## Al1 Sc2 [P6₃/mmc, hexagonal]
DFT-PBEsol results
density of states within about 0.2 eV of the Fermi level: 1.311 states/eV per atom

## ordered NaCl₀.₇₅Br₀.₂₅ [I4/mmm, tetragonal], -0.75% equibiaxial strain in (100)
DFT-PBE results
energy relative to the unstrained cell: 0.710 meV/atom
mean in-plane stress, positive in tension: -0.413 GPa

## Al1 Au1 Mn2 [Pmmm, orthorhombic], +1.5% equibiaxial strain in (001)
DFT-r2SCAN results
magnetic moment: 1.78 μB/atom

## Au7 Rb4 Sn2 [R-3m, rhombohedral]
PBEsol+SOC results
density of states within about 0.4 eV of the Fermi level: 0.266 states/eV per atom

## alumotantite (aluminum tantalate), -3% equibiaxial strain in (100)
GLLB-SC results
remark: doubtful: the k-points may have missed a band edge, or a crossing of bands
calculated band gap: 5.94 eV

## ordered Ga₀.₂Al₀.₈P [I-4m2, tetragonal], +1% equibiaxial strain in (001)
PW91 results
volume: 21.1 Å³/atom

## ordered W₀.₇₅Mo₀.₂₅O₃ [P4, tetragonal], -2.4% equibiaxial strain in (100)
PET-MAD-S 1.6 (machine-learned potential) results
energy relative to the unstrained cell: 8.580 meV/atom
mean in-plane stress, positive in tension: -4.333 GPa

## Bi1 Li2 Nb1 O6 [R3, rhombohedral]
MACE-MPA-0 (machine-learned potential) results
elastic constant C44: 17.88 GPa
Poisson's ratio (Hill average): 0.328
longitudinal speed of sound in a polycrystal: 4.554 km/s
transverse speed of sound in a polycrystal: 2.307 km/s
elastic Debye temperature: 332.2 K